Compound, Space group, Functional, Remark, Formation energy [eV/atom], measured
Rb4I7Cl, Amm2, PBEsol, -, -1.2, -
Ti2Si, P-62m, PBEsol, -, -0.7, -
BeAg2SnSe4, I-4, SCAN+rVV10, doubtful: it includes the strain energy of another functional's geometry, -0.4, -
Sc2CoSiGe, C2/m, MACE-MPA-0 (machine-learned potential), -, -0.8, -
Y3CuAl3Si2, P-62m, r²SCAN+SOC, -, -0.7, -
BaMnIrAs2, I-4m2, PBEsol, not the ground state, -0.6, -
AlGa3TeS2Se, Cm, rev-vdW-DF2, -, -0.6, -
Mo3IrPt2, P2/m, LDA, doubtful: it includes the strain energy of another functional's geometry, -0.4, -
SrAl2H2, P-3m1, vdW-DF2, doubtful: it includes the strain energy of another functional's geometry, -0.4, -
La3IrAu, Cmcm, SevenNet-0 (machine-learned potential), -, -0.7, -
CoPt8, I4/mmm, HSE06, doubtful: it includes the strain energy of another functional's geometry, -0.2, -
Ba2NF, R-3m, r²SCAN+D3(BJ), -, -2.0, -
Y5Cu4Al, P4/mmm, vdW-DF3-opt2, doubtful: it includes the strain energy of another functional's geometry, -0.3, -
SrCa2Te3, Immm, PBEsol, -, -1.7, -
InGaAl3P5, Imm2, PET-MAD-S 1.6 (machine-learned potential), -, -0.6, -
YGa3Al2, P-3m1, r2SCAN, -, -0.3, -
Zn3Ta2O8, C2/c, r²SCAN+D3(BJ)-ATM, doubtful: it includes the strain energy of another functional's geometry, -2.4, -
Ca2Mg10AlGa3, C2, LDA, doubtful: it includes the strain energy of another functional's geometry, -0.2, -
breyite (CaSiO3), P-1, PBEsol, -, -3.1, formation enthalpy = -1635 kJ/mol (triclinic)
PtSSe, R-3m, r²SCAN+D3(BJ), -, -0.5, -
Mg2SnSiAs4, I-4, MACE-MPA-0 (machine-learned potential), -, -0.3, -
ScGaAl8N10, Cm, HSE06, -, -1.4, -
SrAu2Al2, P4/nmm, WC, doubtful: it includes the strain energy of another functional's geometry, -0.7, -
Ge5S6, C2/m, PBEsol, -, -0.3, -